DFT results

r2SCAN predicts that NaCd2AlF8 (Cmmm, #65) has a heat of formation of -3.01 eV/atom.
r2SCAN+rVV10 predicts that Ta2Se3 (C2/m) has a heat of formation of -0.86 eV/atom.
r2SCAN+rVV10 gives Tl3LaSm2Te6 (C2/m, #12) a heat of formation of -1.27 eV/atom.
r2SCAN gives SrCoAs2 (P4/nmm) a heat of formation of -0.68 eV/atom.